Formula  Symmetry  System  Theory  Remark  Result
Sr2Rh2Ga3  C2/m  Pd substituting for Rh, 1 in 8  PBEsol  doubtful: the cells may differ in a second way, such as a distortion that only some of them made, so their differences needn't come from the stated change  average DOS within approximately ±0.4 eV of the Fermi level 0.434 states/eV per atom
tetragonal Y₄RuNi₃  P4/mmm, tetragonal  -  HISS  -  average DOS within approximately ±0.4 eV of the Fermi level 0.438 states/eV per atom
Zr2VMnGe2  P-4m2  Cr substituting for Mn, 1 in 4  PBEsol  doubtful  average DOS within approximately ±0.4 eV of the Fermi level 0.640 states/eV per atom; near-EF spin polarization 12.44 %; total spin magnetic moment of the cell 4.148 μB; maximum spin magnetic moment on a single atom 2.313 μB
trigonal LaNiIn  P31m, trigonal  magnesium replacing indium, 1 in every 9 substituted  r2SCAN+SOC  -  average DOS within approximately ±0.4 eV of the Fermi level 0.696 states/eV per atom
C54-titanium disilicide  -  lithium replacing titanium, 8.33% Li substitution  PBEsol  -  average DOS within approximately ±0.4 eV of the Fermi level 0.389 states/eV per atom
tetragonal Ca₆NbO₈  I4/mmm, tetragonal  -  AM05  -  average DOS within approximately ±0.4 eV of the Fermi level 0.393 states/eV per atom
LaYSbTe  R3m  neutral Sb vacancy, 28-atom cell  HSE06  -  average DOS within approximately ±0.4 eV of the Fermi level 0.408 states/eV per atom
tetragonal Ti₂TaGe₂  P4/mbm, tetragonal  -  AM05  -  average DOS within approximately ±0.4 eV of the Fermi level 0.501 states/eV per atom
Sn3Sb4  C2/m  Bi substituting for Sn (site 1 of 3), 1 in 18  r2SCAN-L  -  average DOS within approximately ±0.4 eV of the Fermi level 0.424 states/eV per atom
hexagonal LaZnIn  P6₃mc, hexagonal  -  r2SCAN+SOC  -  average DOS within approximately ±0.4 eV of the Fermi level 0.252 states/eV per atom
tetragonal MgY₂Rh  P4/mmm, tetragonal  -  r²SCAN  -  average DOS within approximately ±0.4 eV of the Fermi level 0.699 states/eV per atom
tetragonal Cs₂IrFCl₅  I4mm, tetragonal  -  r²SCAN  -  average DOS within approximately ±0.4 eV of the Fermi level 0.433 states/eV per atom; near-EF spin polarization -77.40 %; maximum spin magnetic moment on a single atom 0.516 μB
orthorhombic MoRu₆Al₅  Immm, orthorhombic  iridium replacing ruthenium (next to 7 Al and 1 Mo), 1 in every 12 substituted  vdW-DF2  -  average DOS within approximately ±0.4 eV of the Fermi level 0.446 states/eV per atom
rhombohedral Zr₄SnS₈  R3̄m, rhombohedral  neutral native zirconium interstitial, calculated in a cell of 26 atoms  LDA  -  average DOS within approximately ±0.4 eV of the Fermi level 0.478 states/eV per atom
V6IrNi  Pm-3  -  HISS  -  average DOS within approximately ±0.4 eV of the Fermi level 0.643 states/eV per atom
B2 NiAl  Pm-3m  Cu substituting for Al, 1 in 16  LDA  -  average DOS within approximately ±0.4 eV of the Fermi level 0.445 states/eV per atom
rhombohedral Pt₃Ag₃Te₈  R3̄m, rhombohedral  phosphorus replacing tellurium (next to 1 Ag and 3 Pt), 1 in every 16 substituted  r2SCAN-L  -  average DOS within approximately ±0.4 eV of the Fermi level 0.512 states/eV per atom
triclinic Sc₄TeS₃Se  P1̄, triclinic  -  r²SCAN  -  average DOS within approximately ±0.4 eV of the Fermi level 0.440 states/eV per atom; E_mix (ref. Sc₄Te₄Se and Sc₄S₄Se, both C2/m) 11.92 meV/atom
Cu3PS4  P-43m  neutral P vacancy, 32-atom cell  PBEsol  -  average DOS within approximately ±0.4 eV of the Fermi level 0.508 states/eV per atom
tetragonal Co₃PtAl₄  P4/mmm, tetragonal  iridium replacing cobalt (site 3 of 3), 1 in every 12 substituted  SOGGA  -  average DOS within approximately ±0.4 eV of the Fermi level 0.460 states/eV per atom
cubic Cu (copper)  Fm3̄m, cubic  substitutional cadmium atom, 1 in every 27 substituted  r²SCAN  doubtful  average DOS within approximately ±0.4 eV of the Fermi level 0.261 states/eV per atom
monoclinic Ca₂Pd₃RhGe₂P₂  C2, monoclinic  -  r²SCAN  -  average DOS within approximately ±0.4 eV of the Fermi level 0.506 states/eV per atom; E_mix (ref. CaRh₂GeP and CaPd₂GeP, both I4mm) 22.25 meV/atom
orthorhombic Y₅Co₂Cu  Fmmm, orthorhombic  -  PBEsol  doubtful: it relaxed to a cell whose proportions differ from the given one's by over 8%  average DOS within approximately ±0.4 eV of the Fermi level 1.050 states/eV per atom
tetragonal Ta₂Si (ditantalum silicide)  I4/mcm, tetragonal  -  PBEsol  -  average DOS within approximately ±0.4 eV of the Fermi level 0.594 states/eV per atom